According to HSE06 with spin-orbit coupling where it matters, at 300 K, the rubidium titanium oxide Rb₂TiO₃ [No. 64] has a HSE06 hole DOS mass of 23.84 m₀.

At the r2SCAN meta-GGA level, ordered Mg₀.₅Cd₀.₅O [No. 33] (temperature: 300) shows a largest principal value of the r2SCAN BTE lattice thermal conductivity tensor at 300 K of 12.00 W/m·K, a κL (avg., isotopically pure, 300 K, r2SCAN-BTE) of 11.69 W/m·K, a r2SCAN BTE 4ph share of heat-carrying phonon scattering at T = 300 K of 9.2 %, a κ-weighted median phonon MFP (r2SCAN, BTE, 300 K) of 108.3 nm, an a-axis lattice thermal conductivity at 300 K (r2SCAN, phonon BTE) of 10.12 W/m·K and a κph(300 K) parallel to b from the Peierls–Boltzmann equation at the r²SCAN level of 11.45 W/m·K.